compound, space group, system, functional, remark, surface energy σ [J m⁻²]
Ca2LaSbO6, P21/c, "(001) surface, 8.2 Å film", DFT-HSE06, "doubtful: the cells may differ in a second way, such as a distortion that only some of them made, so their differences needn't come from the stated change", 1.15
RbAlS2 (110), Ama2, 13.1 Å film, r²SCAN+SOC, doubtful: it includes the strain energy of another functional's geometry, 0.58
artroeite (H2PbAlO2F3), -, "(010) surface, 11.6 Å film", HSE12+SOC, doubtful: it includes the strain energy of another functional's geometry, 0.46
NpFe2Si2 (100), I4/mmm, 3.9 Å film, DFT-PBEsol, doubtful, 1.85
Heusler VNi2Al (110), -, 4.1 Å film, DFT (LDA), doubtful: it includes the strain energy of another functional's geometry, 2.20
Fr2MoOCl5, I4mm, "(100) surface, 14.5 Å film", DFT-PBEsol, -, 0.09
HfRhAs (010), Pnma, 7.8 Å film, r²SCAN+SOC, doubtful: it includes the strain energy of another functional's geometry, 1.96
Ag6Cu (11-20), R-3, 3.7 Å film, DFT-PBEsol, -, 1.24
CsCrSe2 (11-20), R-3m, 7.7 Å film, HISS, doubtful: it includes the strain energy of another functional's geometry, 0.38
Ru3Pt2Ag (010), Cm, 6.8 Å film, DFT-r2SCAN, -, 2.28
YbNi2Si2 (100), I4/mmm, 3.9 Å film, SevenNet-l3i5 (machine-learned potential), -, 1.18
VPdS2 (11-20), P-6m2, 6.1 Å film, HSEsol, doubtful: it includes the strain energy of another functional's geometry, 1.22
Cd4HgS4Te (100), Imm2, 6.4 Å film, PET-OMat-S+D3(BJ) (machine-learned potential), -, 0.48
Y2CoAl4Ge2, I4/mmm, "(001) surface, 9.7 Å film", SevenNet-0 (machine-learned potential), -, 0.74
Be2Zn3Se5 (11-20), R3m, 5.8 Å film, DFT-HSE06, -, 0.38
AgCu8 (0001), R-3, 18.8 Å film, PET-OMAD-S (machine-learned potential), -, 1.68